Task: estimate the transition-state theory on HSE06-D3(BJ)//r2SCAN+rVV10 result for the reaction Ge2H6(g) → GeH3* + GeH3* (dissociative adsorption) at the two atoms of one dimer (bare Si and bare Si) on otherwise Br-saturated Si(001)(2×1) (A = 2.36 nm² per surface cell) (remark: r2SCAN+rVV10 missed its lab check on barriers; a lower path may exist).
Answer: log10 k (s⁻¹) for barrier crossing from the adsorbed state, 800 °C 9.6 and log10 k (s⁻¹) for barrier crossing from the adsorbed state, 1000 °C 10.0